Simulation summary

[r2SCAN] Ga2Cu9Ca3 in Immm, no. 71: bare conduction-electron plasma energy E_p = 4.84 eV, smallest principal Drude plasma energy ħω_p = 2.79 eV, lowest plasmon energy ħω_pl = 11.84 eV, −ε′/ε″ (633 nm) = 0.90, absorptance averaged over the solar spectrum in the opaque limit = 31 %, visible transmittance T_vis at a film thickness of 10 nm = 39 %
[r2SCAN] Co4Ni4Ir in I4/mmm: bare conduction-electron plasma energy E_p = 5.68 eV, −ε′/ε″ (633 nm) = 0.52, absorptance averaged over the solar spectrum in the opaque limit = 29 %, visible transmittance T_vis at a film thickness of 10 nm = 18 %, width of the hyperbolic frequency range = 0.00 eV, mean interband ε″ (800–2500 nm) = 59
[r2SCAN] Ga3PdMg3Si2 in P-62m, no. 189: bare conduction-electron plasma energy E_p = 4.65 eV, smallest principal Drude plasma energy ħω_p = 4.22 eV, lowest plasmon energy ħω_pl = 15.18 eV, absorptance averaged over the solar spectrum in the opaque limit = 39 %, visible transmittance T_vis at a film thickness of 10 nm = 13 %, width of the hyperbolic frequency range = 0.00 eV
[r2SCAN] ScZrAg in Cmcm: bare conduction-electron plasma energy E_p = 3.28 eV, smallest principal Drude plasma energy ħω_p = 2.53 eV, lowest plasmon energy ħω_pl = 12.05 eV, −ε′/ε″ (633 nm) = 0.14, absorptance averaged over the solar spectrum in the opaque limit = 39 %, visible transmittance T_vis at a film thickness of 10 nm = 23 %
[r2SCAN] Rh3La7 in P63mc, no. 186: bare conduction-electron plasma energy E_p = 1.95 eV, smallest principal Drude plasma energy ħω_p = 1.83 eV, lowest plasmon energy ħω_pl = 10.34 eV, −ε′/ε″ (633 nm) = 0.34, absorptance averaged over the solar spectrum in the opaque limit = 38 %, visible transmittance T_vis at a film thickness of 10 nm = 25 %
[r2SCAN+rVV10] Y4SiTeSe2 in P2/m, no. 10: bare conduction-electron plasma energy E_p = 3.87 eV, smallest principal Drude plasma energy ħω_p = 3.17 eV, lowest plasmon energy ħω_pl = 16.38 eV, absorptance averaged over the solar spectrum in the opaque limit = 59 %, visible transmittance T_vis at a film thickness of 10 nm = 50 %, width of the hyperbolic frequency range = 0.00 eV
[r2SCAN] Pt3Ru in P4/mmm, no. 123: bare conduction-electron plasma energy E_p = 7.00 eV, smallest principal Drude plasma energy ħω_p = 5.99 eV, −ε′/ε″ (633 nm) = 0.99, absorptance averaged over the solar spectrum in the opaque limit = 20 %, visible transmittance T_vis at a film thickness of 10 nm = 13 %, width of the hyperbolic frequency range = 0.00 eV
[r2SCAN] In6Au4Sr in I-42m, no. 121: bare conduction-electron plasma energy E_p = 4.19 eV, smallest principal Drude plasma energy ħω_p = 3.50 eV, lowest plasmon energy ħω_pl = 11.07 eV, −ε′/ε″ (633 nm) = 0.78, absorptance averaged over the solar spectrum in the opaque limit = 26 %, visible transmittance T_vis at a film thickness of 10 nm = 22 %
[r2SCAN] BaAu2Si2 in P4/nmm: bare conduction-electron plasma energy E_p = 5.03 eV, smallest principal Drude plasma energy ħω_p = 3.52 eV, lowest plasmon energy ħω_pl = 12.13 eV, −ε′/ε″ (633 nm) = 0.23, absorptance averaged over the solar spectrum in the opaque limit = 40 %, visible transmittance T_vis at a film thickness of 10 nm = 33 %
[r2SCAN] In2PtPd9 in P4/mmm, no. 123: bare conduction-electron plasma energy E_p = 3.87 eV, smallest principal Drude plasma energy ħω_p = 3.18 eV, −ε′/ε″ (633 nm) = 0.60, absorptance averaged over the solar spectrum in the opaque limit = 31 %, visible transmittance T_vis at a film thickness of 10 nm = 25 %, width of the hyperbolic frequency range = 0.00 eV
[r2SCAN] Sr2RhSn8 in P4/mmm: bare conduction-electron plasma energy E_p = 3.44 eV, smallest principal Drude plasma energy ħω_p = 2.65 eV, lowest plasmon energy ħω_pl = 13.23 eV, −ε′/ε″ (633 nm) = 0.74, absorptance averaged over the solar spectrum in the opaque limit = 27 %, visible transmittance T_vis at a film thickness of 10 nm = 18 %
[r2SCAN] Ag4Y3La in P4/mmm, no. 123: bare conduction-electron plasma energy E_p = 4.44 eV, smallest principal Drude plasma energy ħω_p = 4.39 eV, lowest plasmon energy ħω_pl = 11.30 eV, −ε′/ε″ (633 nm) = 0.50, absorptance averaged over the solar spectrum in the opaque limit = 40 %, visible transmittance T_vis at a film thickness of 10 nm = 49 %
[r2SCAN] Ir3RhY2 in R-3m, no. 166: bare conduction-electron plasma energy E_p = 2.82 eV, lowest plasmon energy ħω_pl = 14.31 eV, −ε′/ε″ (633 nm) = 0.26, absorptance averaged over the solar spectrum in the opaque limit = 34 %, visible transmittance T_vis at a film thickness of 10 nm = 14 %, width of the hyperbolic frequency range = 0.00 eV
[r2SCAN] Sr3CaPd8 in R3m: bare conduction-electron plasma energy E_p = 2.94 eV, lowest plasmon energy ħω_pl = 8.16 eV, −ε′/ε″ (633 nm) = 0.16, absorptance averaged over the solar spectrum in the opaque limit = 44 %, visible transmittance T_vis at a film thickness of 10 nm = 27 %, width of the hyperbolic frequency range = 0.00 eV
[r2SCAN] Nb2V3Si in R-3m: bare conduction-electron plasma energy E_p = 3.80 eV, smallest principal Drude plasma energy ħω_p = 3.73 eV, lowest plasmon energy ħω_pl = 20.67 eV, absorptance averaged over the solar spectrum in the opaque limit = 37 %, visible transmittance T_vis at a film thickness of 10 nm = 15 %, width of the hyperbolic frequency range = 0.00 eV
[r2SCAN] Ga4CuIrSc2 in Amm2, no. 38: bare conduction-electron plasma energy E_p = 3.81 eV, smallest principal Drude plasma energy ħω_p = 2.90 eV, lowest plasmon energy ħω_pl = 14.92 eV, absorptance averaged over the solar spectrum in the opaque limit = 45 %, visible transmittance T_vis at a film thickness of 10 nm = 24 %, width of the hyperbolic frequency range = 0.00 eV